Computed values

the Σ3 (112)[1-10] symmetric tilt CSL boundary in CsCl-type NiAl with Ni substituted by Ti (on a Ni site at a distance of 2.4 Å from the grain boundary plane, 1 solute atom per 0.80 nm² of boundary) was studied in DFT-r2SCAN (remark: not checked against measurements), where its segregation energy from a substitutional site in bulk NiAl (negative if bound) equals -0.12 eV.